Q: What does AM05 give for MgZn2HgSTe3 (space group No. 38) (remark: doubtful: it includes the strain energy of another functional's geometry)?
A: The energy of mixing from MgZn3STe3 and MgHg3STe3 in the Amm2 structure is -12.07 meV/atom.